First-principles data

Crystal & Case & Theory & Activation energy (E$_{a}$) relative to the adsorbed reactant state [eV] \\
\hline
the reaction Ru(Me-amd)* → Ru* + Me-amd* on Ru(0001) & Me-amd: N,N'-dimethylacetamidinate & RPBE//rev-vdW-DF2 & 0.22 \\